GdIr$_{5}$B$_{3}$ [Pm] / r2SCAN / volumetric mass density 16.26 g/cc / formation energy with respect to competing phases 99 meV/atom / atomization energy per atom 6.92 eV per atom / DOS(E$_{F}$) 0.34 per eV per atom
Bi2O2S [I4/mmm] / vdW-DF-cx / volumetric mass density 9.15 g/cc / formation energy with respect to competing phases -48 meV/atom
AlMoO3 [R-3] / r2SCAN+U / volumetric mass density 5.59 g/cc
PtAuF$_{6}$ [P$\bar{1}$] / r2SCAN / volumetric mass density 7.54 g/cc / formation energy with respect to competing phases 8 meV/atom / atomization energy per atom 3.10 eV per atom
Ce$_{3}$B$_{2}$N$_{4}$ [Immm], no spin / r2SCAN / volumetric mass density 7.21 g/cc / atomization energy per atom 6.36 eV per atom / DOS(E$_{F}$) 0.90 per eV per atom [experiment: Ce3B2N4 (orthorhombic, Immm): density = 6.86 g/cm³ (single crystal, calculated from X-ray cell)]
HfTaV$_{4}$ [F$\bar{4}$3m] / PBE / volumetric mass density 9.94 g/cc / atomization energy per atom 6.04 eV per atom / DOS(E$_{F}$) 2.33 per eV per atom
rhombohedral Tb-Pt-Al compound TbPt2Al [No. 166] / PBE / volumetric mass density 13.13 g/cc / formation energy with respect to competing phases -2 meV/atom / DOS(E$_{F}$) 0.32 per eV per atom
yttrium oxycyanamide (Y$_{2}$O$_{2}$(CN$_{2}$)) [P$\bar{3}$m1] / r2SCAN+rVV10 / volumetric mass density 4.30 g/cc / formation energy with respect to competing phases -65 meV/atom / atomization energy per atom 6.97 eV per atom
K$_{2}$Cu$_{2}$TiSe$_{4}$ [Cm] / PBE / volumetric mass density 3.91 g/cc / formation energy with respect to competing phases -51 meV/atom / atomization energy per atom 3.67 eV per atom
Mn$_{3}$PdB$_{4}$ [Pm] / r2SCAN / volumetric mass density 7.17 g/cc / formation energy with respect to competing phases 130 meV/atom / atomization energy per atom 5.10 eV per atom / DOS(E$_{F}$) 0.41 per eV per atom
Mn$_{2}$Rh$_{4}$AlSb [P4/mmm] / r2SCAN / volumetric mass density 9.60 g/cc / formation energy with respect to competing phases 3 meV/atom / atomization energy per atom 4.99 eV per atom / DOS(E$_{F}$) 0.27 per eV per atom
W2ReCo [P42/mmc] / r2SCAN / volumetric mass density 17.71 g/cc / atomization energy per atom 6.90 eV per atom / DOS(E$_{F}$) 0.886 per eV per atom
CsP$_{3}$O$_{8}$ [P1] / r2SCAN / volumetric mass density 3.03 g/cc / formation energy with respect to competing phases 10 meV/atom / atomization energy per atom 5.05 eV per atom
K$_{2}$Mg$_{2}$BiSb [P4mm] / PBE / volumetric mass density 3.78 g/cc / formation energy with respect to competing phases 2 meV/atom / atomization energy per atom 2.21 eV per atom
LiCuGa$_{2}$ [Fm$\bar{3}$m] / r2SCAN / volumetric mass density 6.37 g/cc / atomization energy per atom 2.98 eV per atom / DOS(E$_{F}$) 0.234 per eV per atom
Sr$_{2}$Bi$_{3}$F$_{13}$ [Cm] / PBE / volumetric mass density 5.99 g/cc / formation energy with respect to competing phases 37 meV/atom / atomization energy per atom 4.32 eV per atom
potassium tetrathiovanadate (K$_{3}$VS$_{4}$) [I$\bar{4}$3m] / PBE / volumetric mass density 2.12 g/cc / formation energy with respect to competing phases 51 meV/atom / atomization energy per atom 3.68 eV per atom
TiWCo$_{2}$Si$_{2}$ [I$\bar{4}$2d], no spin / r2SCAN / volumetric mass density 8.07 g/cc / atomization energy per atom 5.77 eV per atom
TaW2C2 [Cmcm] / r2SCAN / volumetric mass density 16.23 g/cc / formation energy with respect to competing phases 282 meV/atom / atomization energy per atom 7.89 eV per atom / DOS(E$_{F}$) 0.38 per eV per atom
Pd$_{2}$CuZn [I4/mmm] / r2SCAN+rVV10 / volumetric mass density 10.65 g/cc / atomization energy per atom 4.10 eV per atom / DOS(E$_{F}$) 0.191 per eV per atom
Li$_{3}$TaS$_{4}$ [Pmn2$_{1}$] / r2SCAN+rVV10 / volumetric mass density 3.20 g/cc / formation energy with respect to competing phases 43 meV/atom / atomization energy per atom 4.54 eV per atom
Na5P3O10 [C2/c] / r2SCAN / volumetric mass density 2.59 g/cc / formation energy with respect to competing phases 7 meV/atom / atomization energy per atom 4.86 eV per atom [experiment: Na5P3O10 (phase not stated): density = 2.52 g/cm³]
Ga$_{2}$Se$_{2}$S [Cc] / r2SCAN / volumetric mass density 4.55 g/cc / formation energy with respect to competing phases 7 meV/atom / atomization energy per atom 3.47 eV per atom
V$_{3}$Co$_{2}$Ni$_{3}$Pt$_{4}$ [I$\bar{4}$m2] / r2SCAN / volumetric mass density 13.28 g/cc / formation energy with respect to competing phases 38 meV/atom / atomization energy per atom 5.37 eV per atom / DOS(E$_{F}$) 0.76 per eV per atom